GGA-PBEsol predicts that neutral V<sub>Pt</sub> (site 2 of 2) in Ti<sub>2</sub>MnPt<sub>2</sub>CuAl<sub>2</sub> [P-4m2] (32-atom host supercell) has a density of states within about 0.4 eV of the Fermi level of 0.512 states/eV per atom.

PET-OMAD-S (machine-learned potential) gives the (11-20) surface plane of Ti<sub>4</sub>C<sub>2</sub>PSe [P-6m2] (thickness t = 8.0 Å) a surface energy of 2.39 J/m2.

r²SCAN+SOC predicts that the (110) surface plane of HfCrRuAl [F-43m] (thickness t = 11.0 Å) has a net magnetic moment of 0.77 μB/atom.

LDA gives the (0001) surface plane of manganese (Mn) [P6<sub>3</sub>/mmc] (thickness t = 4.0 Å) a surface energy of 3.14 J/m2.

HSE predicts that the (10-10) surface of Zr3O [R-3c] (8.1 Å film) has a work function of 3.10 eV.

TM gives Ag3AsO4 [P-43n] a density of states within about 0.4 eV of the Fermi level of 0.303 states/eV per atom.

r²SCAN predicts that Re<sub>Mo</sub> in NbMoCr<sub>4</sub> [F-43m] (site fraction 1/4) has a density of states within about 0.4 eV of the Fermi level of 1.213 states/eV per atom.

GGA-PBEsol gives Ga<sub>Ge</sub> in Ag<sub>2</sub>CdGeSe<sub>3</sub>Te [Cm] (site fraction 1/4) a computed gap between filled and empty levels of 0.000 eV.

HSE predicts that Pb<sub>In</sub> (next to 2 Sb and 4 Se) in In<sub>2</sub>SbSe [P4/mmm] (site fraction 1/16) has a density of states within about 0.4 eV of the Fermi level of 0.272 states/eV per atom.

vdW-DF2 gives the (100) surface of InGa2AlO6 [C2/c] (9.3 Å film) an electron affinity of 5.06 eV.

r²SCAN+D3(BJ)-ATM gives neutral V<sub>Ti</sub> (next to 6 Mo, 6 Nb and 2 Ti) in Ti<sub>5</sub>Nb<sub>5</sub>Mo<sub>2</sub> [C2/m] (36-atom host supercell) a density of states within about 0.4 eV of the Fermi level of 1.349 states/eV per atom.

SevenNet-l3i5 (machine-learned potential) predicts that ScTi3Co6Ni2 [R3m] has a bulk modulus of 158 GPa.